Simulation summary

Formula  System  Method  Remark  Energy of Mg in the substitutional position above its ground-state configuration there [eV]  Energy of substitutional Mg paired with an Ru-site vacancy, relative to the lowest-energy Mg state there [eV]
Mg diffusion along the coincidence interface of Ru(0001) with Ti-terminated TiN(111)  matched at 16:13 surface cells, rotated by 13.9°, TiN strained by 0.3% and 0.3%  GGA-PBEsol  the same calculation in r2SCAN missed its lab check; an idealized interface  0.00  1.67